Simulation summary

According to r²SCAN, a (212)-oriented YWN2 surface (Pnma) has a work function Φ of 3.48 eV.